DFT results

compound & symmetry & system & functional & remark & result \\
\hline
amorphous Si3N4 with 4.3 NH2 and 4.3 NH per nm² & - & reaction N-H* + RuCp2 → N-Ru(C5H5)* + CpH (RuCp2 = bis(cyclopentadienyl)ruthenium) at a full inhibitor layer of acetylacetone (enol) (bound by Hacac + NH2* → C5H7O2* + NH3; 3.4 per nm²), 1.16 nm² cell, gas at 10 Pa & transition-state theory on ωB97M-V//r²SCAN+rVV10 & not checked against measurements; from a constrained structure, not a true saddle; its edge-sharing tetrahedra may be unusually reactive; one patch of a glass that a learned potential made; the final products' energy is unknown; the slab has a lower form; with estimated vibrations & log10 of the net rate per site in s⁻¹ at 150 °C, for this reaction in the absence of competing ones -69.8; log10 of the net rate per site in s⁻¹ at 250 °C, for this reaction in the absence of competing ones -56.5; log10 of the net rate per site in s⁻¹ at 350 °C, for this reaction in the absence of competing ones -47.5 \\
Si$_{2}$W & I4/mmm & isolated [001] nanowire with a diameter of 0.44 nm, made, 9-atom W$_{3}$Si$_{6}$ repeat unit & PBEsol on rescaled r²SCAN geometries & this method missed its lab check on elements' work functions; partly reconstructed from the ideal cut & work function Φ 4.27 eV \\
GaEt3 adsorbed on a free sheet of graphene & - & coverage 0.77 per nm², intact & r²SCAN+rVV10 & - & Bader net charge on the adsorbed molecule or its fragments -0.01 e; work function change upon adsorption 0.08 eV \\
the reaction MoOCl4(g) + 4/3 (CH3)2NNH2(g) → Mo(s) + 4/3 CH3NCH2(g) + 2/3 N2(g) + 1/2 O2(g) + 4 HCl(g) & - & - & ωB97M(2) with measured sublimation enthalpies & the same calculation in ωB97M-V missed its lab check & reaction enthalpy at 298 K 2.15 eV \\
reaction TaCpN* → TaN* + (Cp)* on N-terminated ε-TaN(10-11) & - & - & rev-vdW-DF2 & - & Ta-C separation at the saddle point for the dissociating bond 3.17 Å; rigid-slab imaginary frequency at the first-order saddle point, given as a positive number 65 1/cm; net Bader charge on the adsorbate in the activated complex -1.24 e; ZPE difference between transition state and initial state -0.08 eV \\
the gas-phase dissociative ionization e⁻ + ZnH(NiPr2) → ZnH + NiPr2⁺ (rearranged) + 2 e⁻ & - & - & B2GP-PLYP-D3(BJ)//ωB97X-D3(BJ) & not checked against measurements & E$_{th}$ (thermochemical, 0 K) 8.21 eV \\
gaseous Ti(NMe2)2 & - & name: bis(dimethylamido)titanium & B2GP-PLYP-D3(BJ)//ωB97X-D3(BJ) & the singlet is spin-contaminated, so the true gap is probably about twice this & electronic energy difference (singlet minus triplet) 0.38 eV \\
AlN(0001), with NH2 on three in four of the top Al atoms and NH3 on the rest & - & B atom (bonded to 3 F, and to N of the surface) of intact adsorbed BF3, coverage 1.00 per nm² & PBEsol ΔSCF on r²SCAN+rVV10 geometries & not checked against measurements; the slab has an unscreened polarization field & B 1s binding energy shift relative to B bonded to 3 F in gas-phase BF$_{3}$ -5.18 eV \\
MoO(OH) adsorbed on the Si-terminated Mo$_{5}$Si$_{3}$(110) surface & - & - & rev-vdW-DF2 & - & net adsorbate charge (Bader partitioning of the electron density) -0.62 e; adsorbate-induced work function change, one adsorbate per 1.01 nm² -0.08 eV; highest harmonic vibrational frequency of the adsorbate 3661 1/cm \\
amorphous Ga-Zn-O with Ga:Zn = 1:1 & - & Ga atom (bonded to 5 O at 1.91 to 2.01 Å), quenched structure 2, no defects & HSE06 on r²SCAN geometries & such values missed their lab check; a learned potential made the glass & NQCC C_Q for Ga-71 -21.3 MHz \\
gas-phase electron–SnHBr$_{3}$ collision process yielding the SnHBr$_{2}$⁺ fragment ion, a neutral Br atom and 2 free electrons & - & - & B2GP-PLYP-D3(BJ)//ωB97X-D3(BJ) & not checked against measurements & E$_{th}$ (thermochemical, 0 K) 11.07 eV \\
a-SiO$_{2}$ (4.1 OH/nm²) & - & reaction O-H* + BCl3 → O-BCl2* + HCl, 1.45 nm² supercell, gas pressure 10 Pa & transition-state theory on HSE06-D3(BJ)//r²SCAN+rVV10 & r2SCAN+rVV10 missed its lab check on sticking probabilities; one patch of a glass that a learned potential made; the slab has a lower form & Arrhenius activation energy E$_{a}$ with the adsorbed state as initial state, T = 250 °C 0.34 eV; common logarithm of the forward reaction rate coefficient (per second, from the adsorbed state) at 250 °C 9.7; log10 of the rate constant of the reverse reaction in s⁻¹ at 250 °C 8.5; log10 of the reactive sticking coefficient at 250 °C -0.2 \\
Ir(111), with a quarter layer of O in fcc hollows (2×2) & - & C atom (bonded to H, 2 C and Ir, and to Ir of the surface) of intact adsorbed (1,3-cyclohexadiene)(methylcyclopentadienyl)iridium, coverage 0.98 per nm² & RPBE ΔSCF on r²SCAN+rVV10 geometries & its lab check passed, but had no case like this & Fermi-referenced C 1s XPS binding energy calibrated to a single measured peak 285.10 eV \\
tetragonal ZrO$_{2}$ (P42/nmc) & - & σ = 0 & GGA-PBEsol & - & calculated E$_{g}$ 4.01 eV \\
Al(CH$_{3}$)$_{2}$F adsorbed on the Al-terminated RuAl(100) surface & - & - & detailed balance with unit sticking on rev-vdW-DF2 & this method missed its lab check on binding energies & log10 of the desorption rate constant in s⁻¹ at 200 °C -0.9; log10 of the desorption rate constant in s⁻¹ at 300 °C 2.5; log10 of the desorption rate constant in s⁻¹ at 400 °C 4.8 \\
amorphous InGaZnO4 of low density (5.24 g/cm³) & - & In atom (bonded to 4 O; 3.96 Å from the defect) at an O vacancy holding one H (charge -1; as H on metal; the missing O was bonded to 2 Ga and 1 Zn; nearest metals Zn at 1.5 Å, Ga at 1.7 Å, Ga at 2.1 Å, In at 3.3 Å and In at 3.8 Å) & r²SCAN & such values missed their lab check, which had only other elements; a learned potential made the glass; metals trap two of the electrons, and in HSE06 such forms are almost never as stable as charge +1 & nuclear quadrupole interaction constant C_Q(¹¹⁵In) 354 MHz; η (EFG) 0.62 \\